Simulation summary

bare Ru(0001) versus methylated amorphous SiO2 (a model of SiOCH), with 2.8 Si-CH3 and 1.4 OH per nm², initial uptake of bis(ethylcyclopentadienyl)ruthenium after the inhibitor benzaldehyde (100 Pa; a full layer wherever it stays), precursor at 10 Pa by transition-state theory on optB88-vdW//r²SCAN+rVV10 (no better than guessing on published processes) (remark: r2SCAN+rVV10 missed its lab check on sticking probabilities; first steps on ideal surfaces, not a film's selectivity; one patch of a glass that a learned potential made; the slab may have a lower form; this approach missed its lab check on selectivity; uptake on Ru(0001) is rough; uptake on SiOCH is rough) → log10 of the relative uptake rate on Ru(0001) versus SiOCH at 250 °C 1.5, log10 of the relative uptake rate on Ru(0001) versus SiOCH at 350 °C 0.4